Computed values

MoGa3Te5 in P312, H interstitial (H_i) | the study of a defect (r2SCAN+rVV10, against HSE06's band edges) | defect formation energy at mid-gap under the most favorable growth conditions: 1.55 eV
Zn24Ni15Ca in P-1 | r²SCAN | formation energy per atom: -0.20 eV per atom